- SrCu2Al3 (Cmcm), Si substituting for Al (7-fold site), 1 in 12: HSE energy of substitution 0.23 eV
- Zn5Cd2S5Se2 (#160), neutral point defect O_i, 42-atom cell, chemical potentials of the pure elements: r²SCAN formation enthalpy 0.36 eV
- CrMo2W (#123), point defect Fe_Mo, site fraction 1/16: r²SCAN (remark: doubtful: the cells may be in different spin or electronic states, so their differences needn't come from the stated change) DOS within ~0.4 eV of EF 0.580 states/eV per atom, total magnetic moment per cell 5.798 μ_B
- BaWN3 (C2/m): evGW0@r2SCAN calculated max. energy gap near EF 2.136 eV, calculated occupied-unoccupied gap 2.136 eV
- PbSnSSe (Cm), P substituting for Se (next to 2 Pb and 3 Sn), 1 in 6: HSE calculated max. energy gap near EF 0.731 eV, calculated occupied-unoccupied gap 0.000 eV
- K2Pb2Ge2O7 (P-3), (10-10) surface, 15.0 Å film: LDA electron affinity 2.53 eV
- SnWS2Se2 (#8): rVV10 DOS within ~0.2 eV of EF 0.324 states/eV per atom, G_VRH 11.58 GPa, isotropic Young's modulus in the Voigt–Reuss–Hill (VRH) scheme 30.43 GPa, Poisson's ratio νH in the Hill approximation 0.314
- Ti6TaIn5 (Cmmm), (010) surface, 13.1 Å film: vdW-DF2 DOS within ~0.2 eV of EF 1.168 states/eV per atom
- Cs3Na3As2 (R-3m), Si substituting for As, 1 in 8: LDA total magnetic moment per cell 1.041 μ_B, highest spin magnetic moment among all atomic sites 0.741 μ_B
- RhFe4Zr5(110) surface (#123), d_slab = 6.7 Å: r²SCAN work function Φ 4.10 eV
- Cr3Si-type PtNb3, point defect Gd_Nb, site fraction 1/24: HSE DOS within ~0.4 eV of EF 0.734 states/eV per atom, spin polarization near the Fermi level 0.55 %, total magnetic moment per cell 6.213 μ_B, highest spin magnetic moment among all atomic sites 7.114 μ_B
- WRu4Al3 (I4/mmm), neutral Al vacancy (site 2 of 2), 32-atom cell: r2SCAN+D3(BJ) DOS within ~0.4 eV of EF 0.512 states/eV per atom
- Ti2ZrN2O3 (#12), point defect C_N (next to 4 Ti), site fraction 1/12: vdW-DF2 calculated occupied-unoccupied gap 0.407 eV
- Ti3Hf4C3N4 (#160), point defect B_C (site 3 of 3), 16.7% B-doped: r²SCAN DOS within ~0.4 eV of EF 0.297 states/eV per atom
- TiNbMo (P3m1), (11-20) surface, 6.7 Å film: r2SCAN+D3(BJ)-ATM+SOC DOS within ~0.2 eV of EF 1.274 states/eV per atom
- Y10Sn3As3 (P-62m), neutral O interstitial, 32-atom cell, from the pure elements: GGA-PBEsol formation enthalpy -5.75 eV
- A-type yttria, point defect Cd_Y, site fraction 1/18: r2SCAN+D3(BJ) energy of substitution 8.61 eV
- CuSiF6 (copper fluorosilicate) (#2): B3PW91 net magnetization 0.12 μB per atom
- CrAsSe(001) surface (#198), d_slab = 6.0 Å: r²SCAN highest spin magnetic moment among all atomic sites 3.236 μ_B
- ScAgGa (P-6m2), Pd substituting for Ag, 16.7% Pd: HSE DOS within ~0.4 eV of EF 0.423 states/eV per atom
- Ir3Ru(10-11) surface (#194), d_slab = 9.6 Å: optB88-vdW DOS within ~0.2 eV of EF 1.204 states/eV per atom
- MoCs2OF5, (100) film, approx. thickness: 10 Å, orientation: {110} (parent cubic basis), substitution: Br for outermost F: GGA-PBEsol calculated VBM–CBM gap 0.70 eV
- Hg3SSe2 (Cc), (010) surface, 6.4 Å film: Stillinger-Weber (force field) surface energy γ 0.59 J/m²
- 2H-silver aluminate, point defect P_O, site fraction 1/16: HSE (remark: doubtful: it includes the strain energy of another functional's geometry) energy of substitution 6.31 eV